Simulation summary

Formula  Space group  Functional  Remark  Top optical phonon [cm-1]
NaInAsH  P63mc  DFT-PBEsol  without LO-TO splitting  1474